Simulation summary

MoRu (No. 187), biaxial ε∥ = -2.4%, (0001) plane; DFT-PBEsol; calculated E_gap: 0.00 eV; vs measured: unstrained Mo0.5Ru0.5 (alloy): band gap = 0 eV (a metal, no gap)
HO4RbS (No. 14), at the lattice parameters of CsHSO4; DFT-PBEsol; calculated E_gap: 5.24 eV